First-principles data

orthorhombic-I ZrO2 (Pbca), Hf on Zr's site; DFT-HSE06; (0/2+) transition level above the valence band 0.79 eV; (0/2+) transition level below the conduction band 4.59 eV
ordered Ga0.5Al0.5P (R3m, #160), carbon-on-phosphorus substitution (C(P)), on the 3a site, fractional coordinates 0, 0, 0.12; r2SCAN with HSE06 band edges; acceptor ionization energy (1-/0) 0.07 eV; (1-/0) acceptor level below the conduction band 2.19 eV
Ag3Sn2Si3P6 (I-43m, #217), carbon-on-phosphorus substitution (C(P)); DFT-HSE06; acceptor ionization energy (1-/0) 0.02 eV; (1-/0) acceptor level below the conduction band 0.49 eV
copper zinc silicon selenide (Pmn2_1, #31), nitrogen-on-selenium substitution (N(Se)), on the 2a site, fractional coordinates 0, 0.68, 0.35; r2SCAN with HSE06 band edges (remark: further charges may be stable); acceptor ionization energy (1-/0) 0.38 eV; (1-/0) acceptor level below the conduction band 1.30 eV
HgCd2Se3 (Cc, #9), fluorine-on-selenium substitution (F(Se)), on the 4a site, fractional coordinates 0.37, 0.42, 0.12; DFT-HSE06; (0/1+) donor level above the valence band 0.94 eV; donor ionization energy (0/1+) 0.00 eV
HfZrO4 (Pc), Y on Zr's site next to Y on Zr's site, an ordered alloy; DFT-r2SCAN; (2-/0) transition level above the valence band 0.20 eV
zinc-blende gallium arsenide, beryllium–oxygen defect pair (Be(Ga)–O(As)); DFT-r2SCAN (remark: the host may rearrange around Be_Ga–O_As(-2)); (2-/0) transition level above the valence band 0.93 eV
ordered AlSb0.5As0.5 (I-42d, #122), carbon-on-antimony substitution (C(Sb)); DFT-HSE06; acceptor ionization energy (1-/0) 0.04 eV; (1-/0) acceptor level below the conduction band 1.79 eV
rubidium lithium molybdate (Cc, #9), nickel-on-lithium substitution (Ni(Li)); DFT-HSE06; (1+/2+) double donor level above the valence band 0.57 eV; (1+/2+) double donor level below the conduction band 5.57 eV; (0/1+) donor level above the valence band 4.10 eV; donor ionization energy (0/1+) 2.03 eV; acceptor ionization energy (1-/0) 5.79 eV; (1-/0) acceptor level below the conduction band 0.34 eV
Al4GeO8 (C2/m, #12), germanium self-interstitial (Ge(i)); DD-RSH-CAM (remark: further charges may be stable); (2+/4+) transition level above the valence band 2.90 eV; (2+/4+) transition level below the conduction band 5.24 eV; (0/2+) transition level above the valence band 5.27 eV; (0/2+) transition level below the conduction band 2.87 eV
Ti2Ru3As2 (R3m), N on As's site, site 3a at 0 0 0.25; r2SCAN with HSE06 band edges (remark: further charges may be stable); (4-/2-) transition level above the valence band 0.53 eV; (4-/2-) transition level below the conduction band 0.36 eV
corundum (alumina), germanium–germanium defect pair (Ge(Al)–Ge(Al)); DFT-HSE06 (remark: some electrons of Ge_Al–Ge_Al(-4) may be the host's own); (4-/2-) transition level above the valence band 7.91 eV; (4-/2-) transition level below the conduction band 0.19 eV
ordered MgTe0.8Se0.2 (P3m1, #156), selenium-site vacancy (V(Se)), Wyck. 1b, frac. coords. 1/3 2/3 0.02; DFT-HSE06; (0/2+) transition level above the valence band 1.71 eV; (0/2+) transition level below the conduction band 1.00 eV
hexagonal GaTe (P63/mmc), Sb on Te's site; r2SCAN+rVV10 with HSE06 band edges; acceptor ionization energy (1-/0) 0.04 eV; (1-/0) acceptor level below the conduction band 0.86 eV
Si2ON2 (Cmc21), P on Si's site; DFT-HSE06; (1-/1+) transition level above the valence band 4.70 eV; (1-/1+) transition level below the conduction band 1.89 eV
M-type lutetium tantalate (C2/c, #15), fluorine-on-oxygen substitution (F(O)), 8f site at (0.16, 0.29, 0.66); DFT-HSE06; (0/1+) donor level above the valence band 4.75 eV; donor ionization energy (0/1+) 0.97 eV; acceptor ionization energy (1-/0) 4.92 eV; (1-/0) acceptor level below the conduction band 0.80 eV